Computed values

missing Si atom close to the Si4O5N2/Si(001) heterointerface, 1.0 Å into the Si from interface 1, at a site bonded to 1 O + 3 Si by DFT (r2SCAN) (remark: one site in one model; the same calculation in HSE06 missed its lab check) -> ε(+1/0) − E_VBM, Si 0.17 eV
interstitial H near the interface of HfO2/SiO2 on Si(001), 1.4 Å into the amorphous SiO2 from interface 1, the upper (001) face of Si against SiO2, bonded to 2 Si at charge +1, bonded to 1 Si at charge -1 by HISS (remark: one site in one model; its rebonding leaves an atom further out short of a bond; its depth differs with its charge; the same calculation in HSE06 missed its lab check) -> ε(+1/0) − E_VBM, Si 0.75 eV
substitutional P on the Si site with added H near the HfO2/Si(001) interface, 3.1 Å into the Si from interface 1, the upper (001) face of Si against HfO2 by TASK (remark: one site in one model; one charge is only metastable; its depth differs with its charge; the same calculation in HSE06 missed its lab check) -> ε(+2/+1) − E_VBM, Si 2.14 eV, ε(+2/0) − E_VBM, Si 1.14 eV, ε(0/-2) − E_VBM, Si 1.58 eV
complex of one nitrogen vacancy and 2 hydrogen atoms near the interface of Si2N2O on Si(001), 0.2 Å into the Si from interface 1 by HISS (remark: one site in one model; one charge is only metastable; the passivant doesn't stay bonded at the defect; the defect moves or rebonds away from this site; the same calculation in HSE06 missed its lab check) -> ε(+3/+1) − E_VBM, Si -0.33 eV, ε(+2/+1) − E_VBM, Si -0.77 eV
V_Si near the interface of ZrO2/SiO2 on Si(001), 1.7 Å into the Si from interface 1, the upper (001) face of Si against SiO2, at a site bonded to 4 Si by hybrid DFT (HSE06) (remark: one site in one model; includes a wider rearrangement of the stack; this method missed its lab check) -> ε(0/-1) − E_VBM, Si 0.65 eV, trap depth below the Si conduction band, 0/-1 transition 0.48 eV, 0/-1 trap level above the valence band edge of amorphous SiO2 4.61 eV, trap depth below the conduction band of amorphous SiO2, 0/-1 transition 2.86 eV, 0/-1 trap level above the valence band edge of amorphous ZrO2 3.74 eV, trap depth below the conduction band of amorphous ZrO2, 0/-1 transition 1.32 eV
interstitial O atom near the interface of a SiO2 layer on Si(111), 6.2 Å into the amorphous SiO2 from interface 1, bonded to 2 Si at charge 0, bonded to 2 Si at charge -2 by HISS (remark: one site in one model; includes a wider rearrangement of the stack; the defect moves or rebonds away from this site; not converged with the cell's size; its depth differs with its charge; the same calculation in HSE06 missed its lab check) -> ε(0/-2) − E_VBM, Si 0.56 eV
complex of one nitrogen vacancy and 2 hydrogen atoms near the interface of Si3N4 on Si(001), 0.3 Å into the amorphous Si3N4 from interface 1 by HISS (remark: one site in one model; the same calculation in HSE06 missed its lab check) -> ε(+1/-1) − E_VBM, Si 1.32 eV
O vacancy near the interface in Hf0.5Zr0.5O2/SiO2/Si(001), 2.2 Å into the amorphous SiO2 from interface 4, the lower (001) face of Si against SiO2, at a site bonded to 2 Si by TASK (remark: one site in one model; one charge is only metastable; a nearby site is lower; a lower state of another sort isn't counted; the same calculation in HSE06 missed its lab check) -> ε(+2/+1) − E_VBM, Si -0.84 eV